Calculated properties

Within DD-PBE0 on HSE06 geometries, the Al_Zr–H_i pair in monoclinic zirconium(IV) oxide (charge -1, spin 1/2, about C1 symmetry, nucleus: O with 4 Zr at 2.16 to 2.28 Å, 2.18 Å from the atom with the most spin) (remark: this charge is never the stable one; the sign means little, as η is near 1) is found to have an electric quadrupole interaction constant eQV_zz/h of O-17 of 0.44 MHz.